Simulation summary

Q: What does DFT-r2SCAN give for the (110) surface of W2MoSi6 (I4/mmm) (9.1 Å film)?
A: The average DOS within approximately ±0.2 eV of the Fermi level is 0.410 states/eV per atom.